First-principles data

amorphous Al2O3 with 7.2 F per nm², reaction Al* + 3 F* + 2 SiBr4(g) → Al vacancy + AlFBr2(g) + 2 SiFBr3(g) at a top Al atom (originally bonded to 2 O and 2 F), 1.11 nm² cell by HSE06-D3(BJ)//r²SCAN+rVV10 (remark: r2SCAN+rVV10 missed its lab check on which materials etch; one patch of a glass that a learned potential made; the surface is metastable, as it has a lower form) => energy of the overall reaction per atom removed 2.67 eV
HfF4(100) + 1 HfF4 unit, reaction Hf* + 4 F* + CH4(g) → HfF3(CH3)(g) + HF(g) at the added Hf atom (originally bonded to 6 F), 1.52 nm² surface cell by RPBE//r²SCAN+rVV10 (remark: r2SCAN+rVV10 missed its lab check on which materials etch) => energy of the overall reaction per atom removed 2.08 eV